When gaseous GeCl(OtBu) (name: (tert-butoxo)chlorogermanium) is calculated with ωB97M-V//ωB97X-D3(BJ) (remark: not checked against measurements), the adiabatic electron affinity (EA_a) is 0.80 eV.